DFT results

The 60 Ga atoms in non-crystalline In-Ga oxide of metal composition In:Ga = 1:5 (defect-free quenched configuration #6) was studied in r2SCAN (remark: not checked against measurements; a learned potential made the glass), where its rms deviation of per-atom initial-state Ga 1s shifts from their mean equals 0.29 eV, its minimum initial-state ΔBE(Ga 1s) referenced to the average BE equals -0.73 eV and its max. initial-state Ga 1s BE shift (vs. the mean of these Ga atoms) equals 0.55 eV.